First-principles data

## gaseous Sc(SH)2, name: bis(sulfanyl)scandium
ωB97M-V//ωB97X-D3(BJ) results
Sc 3d share of the orbital emptied by vertical ionization: 49 %
Sc 4s share of the orbital emptied by vertical ionization: 31 %
share of the orbital emptied by vertical ionization that lies outside the free atoms' occupied shells: 18 %
root-mean-square radius of the orbital emptied by vertical ionization: 1.6 Å